Simulation summary

Calculations on the (11-20) surface of Ti [P6/mmm] (6.8 Å film) with PW91 yield a DOS within ~0.2 eV of E_F of 1.958 states/eV per atom.